Simulation summary

At the r2SCAN level, the recoil ejection of AlBr from the surface of initially clean Al(110) with 4.4 Br atoms added per nm² (kick along the outward normal to the group AlBr as a whole with ligands that it shared with its neighbours, which has 7 Al-Al and 1 Br-Al bonds to the surface and whose Al lies 2.40 Å below the highest atom, 0.90 nm² cell at 0 K) shows an average Al–Al bond distance to the substrate before the kick of 2.79 angstrom, a Br–Al bond length to the surface before the recoil of 2.53 angstrom, an initial Al-Br bond length within the group of 2.52 angstrom, a total QTAIM charge of the group prior to recoil of -0.46 e, a pre-kick Bader charge of the kicked Al of 0.34 e and an avg. Bader charge (bonded Al neighbors, pre-kick) of 0.08 e.